Q: What does r2SCAN ΔSCF on r2SCAN+rVV10 geometries give for a surface Si atom (bonded to 2 Si and 4 Ti, and to B of the adsorbate; 0.1 Å above the adsorbate-free surface's top heavy atom) beside reacted B2H6 (rearranged) on pristine (001) facet of C54-type TiSi2 (at a coverage of 0.64/nm²) (remark: its lab check passed, but had no case like this; the thin slab distorts; the surface is metastable, as it has a lower form; other products may be lower)?
A: The Si 2p3/2 XPS peak position on a Fermi-referenced binding-energy scale calibrated with one measured line is 98.99 eV, the Si 2p3/2 core-level shift with respect to the substrate line is 0.02 eV, the initial-state component of the Si 2p3/2 binding energy shift with respect to the substrate line is 0.04 eV and the Si 2p3/2 core-level shift from the substrate line (final-state part only) is -0.02 eV.

Task: estimate the ωB97M-V//r2SCAN+rVV10 result for the etch step (*O)SiF3 + HF(g) → *OH + SiF4(g) (HF breaking the last Si-O back bond; once the site has reacted with 2 HF) on silanol-terminated alpha-cristobalite SiO2 (101) surface, 4.9 OH nm⁻², all single silanols (simulation cell with a 1.63 nm² cross-section parallel to the surface) (remark: not checked against measurements).
Answer: E_ads of the reactant prior to reaction (more negative = stronger binding) -0.62 eV, energy change of reaction, separated reactants to products after desorption -0.06 eV, ΔE_rxn (separated reactants → separated products, most favourable site found) -0.13 eV, reaction energy before product desorption, relative to the separated reactants -0.37 eV and desorption energy of the volatile product 0.31 eV

Q: What does harmonic transition-state theory on optB88-vdW//rev-vdW-DF2 give for surface decomposition of NbF2* to NbF* + F* on the Si termination of NbSi2(10-12) (remark: the same calculation in rev-vdW-DF2 missed its lab check on barriers; the surface itself rearranges; the saddle has no imaginary mode on a rigid slab)?
A: The log₁₀ of the forward rate constant k_f (s⁻¹) at 200 °C is 7.2, the log₁₀ of the forward rate constant k_f (s⁻¹) at 300 °C is 8.2 and the log₁₀ of the forward rate constant k_f (s⁻¹) at 400 °C is 8.9.

Q: What does ωB97X-D3(BJ) give for the transition state of the gas-phase silylation AlCl3 + SiHCl3 → Al(SiCl3)Cl2 + HCl (singlet path)?
A: The length of the developing hydrogen–chlorine bond is 1.47 Å and the Mayer bond order of the forming H-Cl bond is 0.53.

Task: estimate the HSE result for wurtzite ZnO with 58.3% Mg on the cation sublattice (zero pressure, one Mg28Zn20O48 SQS) (remark: not checked against measurements).
Answer: piezoelectrically stiffened longitudinal sound velocity along the c axis 7.24 km/s

Task: estimate the GGA-PBEsol result for Be/Ti co-substituted wurtzite AlN with cation-site fractions of 16.7% Be and 16.7% Ti (zero pressure, one Al32Be8Ti8N48 SQS) (remark: the same calculation in r2SCAN+rVV10 missed its lab check).
Answer: ε∞ (E ⊥ c) 5.55 and ε_∞ parallel to c 5.97

Task: estimate the ωB97M-V//ωB97X-D3(BJ) result for gaseous WCl3Br⁻ (quartet, anion of: bromotrichlorotungsten) (remark: the doublet is spin-contaminated, so the true gap may differ much).
Answer: doublet–quartet electronic energy gap (E_D − E_Q) 0.29 eV

Q: What does PBE0-D3(BJ) give for the gas-phase reaction Nb(OEt)5 + NH3 → Nb(NH2)(OEt)4 + EtOH (remark: not checked against measurements)?
A: The 298 K reaction enthalpy is 47.0 kJ mol⁻¹ and the entropy change of the reaction at 298 K and 1 bar is 25 J/(mol K).

Task: estimate the ωB97X-D3(BJ) result for gaseous Ru(CO)3(CNMe)⁺ (doublet, cation of: tricarbonyl(methyl isocyanide)ruthenium).
Answer: stockholder (Hirshfeld) charge on Ru 0.35 e, Hirshfeld q_min(CO ligand) 0.10 e, maximum Hirshfeld partial charge among the CO ligands 0.12 e, Hirshfeld charge on the methyl isocyanide ligand 0.30 e, Hirshfeld spin population ρ_spin(Ru) 0.98 and lowest CO ligand spin population (Hirshfeld) 0.00

Task: estimate the a collision-limit estimate on CCSD(T)//PBE0-D3(BJ) result for the gas-phase reaction Ti(NHMe)4 → Ti(NHMe)3 + NHMe (remark: not checked against measurements).
Answer: log10 of the upper limit to the high-pressure-limit rate constant (s⁻¹) at 200 °C -20.1, log10 of the upper limit to the high-pressure-limit rate constant (s⁻¹) at 300 °C -13.3 and log10 of the upper limit to the high-pressure-limit rate constant (s⁻¹) at 400 °C -8.6

Task: estimate the r²SCAN result for an In atom (bonded to 6 O; 2.78 Å from the defect) at interstitial H (charge -1; as a hydroxyl; nearest metals Ga at 2.7 Å, In at 2.8 Å, In at 2.8 Å, Zn at 2.9 Å and In at 2.9 Å) in InGaZnO4 in the amorphous phase (remark: not checked against measurements; a learned potential made the glass; it may ionize in a larger cell; metals trap two of the electrons, and in HSE06 such forms are almost never as stable as charge +1; without the cell's charged background, about 0.2 eV higher per unit of positive charge; with the core hole its sign may differ).
Answer: initial-state In 1s core-level binding energy shift relative to the In average in the defect-free film 0.42 eV and In 1s BE shift (initial state only, same atom, defective minus pristine) 0.01 eV

Q: What does rev-vdW-DF2 give for an adlayer of SiH3 on Mo/Si-terminated tetragonal MoSi2(110) (1.25 nm² cell)?
A: The electron work function at a surface coverage of 0.8 nm⁻² is 4.50 eV, the average Bader charge per adsorbate at a coverage of 0.8 nm⁻² is -0.21 e, the electron work function at a surface coverage of 2.4 nm⁻² is 4.52 eV, the average Bader charge per adsorbate at a coverage of 2.4 nm⁻² is -0.18 e, the electron work function at a surface coverage of 3.2 nm⁻² is 4.51 eV and the average Bader charge per adsorbate at a coverage of 3.2 nm⁻² is -0.18 e.